Crystal	Case	Functional	Remark	Result
complex of one oxygen vacancy and 2 fluorine atoms near the a-Al₂O₃/a-In₃GaZn₂O₈ interface	depth in a-Al₂O₃ = 5.2 Å, relative to interface 1	HISS	one site in one model; not checked against measurements	energy required to remove 2 F as free atoms, with the charge staying at 0 12.40 eV
complex of one oxygen vacancy and 2 fluorine atoms near the a-SiO₂/a-InGaZnO₄ interface	depth in a-InGaZnO₄ = 1.2 Å, relative to interface 2	r2SCAN	one site in one model; not checked against measurements	energy required to remove 2 F as free atoms, with the charge staying at 0 9.50 eV; energy required to remove 2 F as free atoms, with EF at the CBM of amorphous InGaZnO₄ 9.50 eV
complex of one oxygen vacancy and 2 fluorine atoms near the a-HfO₂/a-InGaZnO₄ interface	depth in a-InGaZnO₄ = 2.4 Å, relative to interface 1	r2SCAN	one site in one model; includes a wider rearrangement of the stack; not checked against measurements	energy required to remove 2 F as free atoms, with the charge staying at 0 9.61 eV
complex of one oxygen vacancy and 2 fluorine atoms near the a-Al₂O₃/a-InGaZn₄O₇ interface	depth in a-InGaZn₄O₇ = 2.2 Å, relative to interface 1	HSE06	one site in one model; a lower structure may be missing; not checked against measurements	Eb relative to 2 free F atoms (positive if bound), EF at the VBM of a-InGaZn₄O₇ 5.17 eV; total detachment energy of 2 F to free atoms, Fermi level at midgap of amorphous InGaZn₄O₇ 7.64 eV
complex of one oxygen vacancy and 2 fluorine atoms near the a-HfO₂/a-InGaZn₄O₇ interface	depth in a-InGaZn₄O₇ = 1.8 Å, relative to interface 1	HSE06	one site in one model; not checked against measurements	energy required to remove 2 F as free atoms, with the charge staying at 0 8.95 eV
complex of one oxygen vacancy and 2 fluorine atoms near the a-Al₂O₃/a-InGaZnO₄ interface	depth in a-InGaZnO₄ = 1.5 Å, relative to interface 1	HSE06	one site in one model; the carrier is trapped on other atoms nearby; not checked against measurements	energy required to remove 2 F as free atoms, with the charge staying at 0 9.47 eV
complex of one oxygen vacancy and 2 fluorine atoms near the a-HfO₂/a-In₂O₃ interface	depth in a-HfO₂ = 1.0 Å, relative to interface 1	HISS	one site in one model; not checked against measurements	energy required to remove 2 F as free atoms, with the charge staying at 0 11.21 eV
an O vacancy with added 2 F near the interface of amorphous HfO2 on amorphous SiO2	1.2 Å into the amorphous HfO2 from interface 1	HSE06	one site in one model; includes a wider rearrangement of the stack; not checked against measurements	energy required to remove 2 F as free atoms, with the charge staying at 0 11.89 eV; energy required to remove 2 F as free atoms, with EF at the CBM of amorphous HfO₂ 11.89 eV
an O vacancy with added 2 F near the interface of amorphous Al2O3 on bixbyite In2O3(001)	0.1 Å into the amorphous Al2O3 from interface 1	HSE06	one site in one model; a nearby site is lower; a lower state of another sort isn't counted; a lower structure may be missing; not checked against measurements	binding energy (positive if bound) relative to 2 free F atoms (Fermi level at the VBM of bixbyite In2O3) 4.01 eV; binding energy (positive if bound) relative to 2 free F atoms (Fermi level at mid-gap of bixbyite In2O3) 6.61 eV; binding energy (positive if bound) relative to 2 free F atoms (Fermi level at the CBM of bixbyite In2O3) 9.21 eV
an O vacancy with added 2 F near the interface of amorphous HfO2 on amorphous InGa3Zn2O8	0.1 Å into the amorphous HfO2 from interface 2	HISS	one site in one model; includes a wider rearrangement of the stack; not checked against measurements	energy required to remove 2 F as free atoms, with the charge staying at +1 8.46 eV
S vacancy with added 2 F near the interface of amorphous SiO2 on monolayer MoS2	z = 1.5 Å into the MoS₂ monolayer, with z = 0 at interface 1	HSE06+D3(BJ)	one site in one model; a nearby site is lower; a lower state of another sort isn't counted; includes a wider rearrangement of the stack; not checked against measurements	energy required to remove 2 F as free atoms, with the charge staying at -2 7.39 eV
a regular Si-Si bond with added 2 F near the interface of SiO2 on Si(001) (model 2)	1.9 Å into the Si from interface 1	HISS	one site in one model; the defect moves or rebonds away from this site; not checked against measurements	energy required to remove 2 F as free atoms, with the charge staying at +1 8.08 eV
O vacancy with added 2 F near the interface of Al2O3 on Al0.25Ga0.75N(0001)	1.1 Å into amorphous Al₂O₃ from interface 2 (N face, (0001̄), of Al₀.₂₅Ga₀.₇₅N)	HISS	one site in one model; a nearby site is lower; a lower state of another sort isn't counted; a lower structure may be missing; not checked against measurements	binding energy (positive if bound) relative to 2 free F atoms (Fermi level at the VBM of Al0.25Ga0.75N) 6.56 eV
complex of one oxygen vacancy and 2 fluorine atoms near the a-HfO₂/a-In₃GaZn₂O₈ interface	depth in a-In₃GaZn₂O₈ = 0.5 Å, relative to interface 2	HSE06	one site in one model; the defect moves or rebonds away from this site; a lower structure may be missing; not checked against measurements	Eb relative to 2 free F atoms (positive if bound), EF at the VBM of a-In₃GaZn₂O₈ 3.79 eV; total detachment energy of 2 F to free atoms, Fermi level at midgap of amorphous In₃GaZn₂O₈ 6.05 eV; energy required to remove 2 F as free atoms, with EF at the CBM of amorphous In₃GaZn₂O₈ 8.31 eV